DFT results

Q: What does DFT-HSE06 give for a (100)-oriented BaCu2GaS4 surface (I-42m, no. 121) (d_slab = 15.8 Å) (remark: doubtful: the cell's symmetry or starting geometry may have kept it from a lower structure)?
A: The average DOS within approximately ±0.2 eV of the Fermi level is 0.443 states/eV per atom.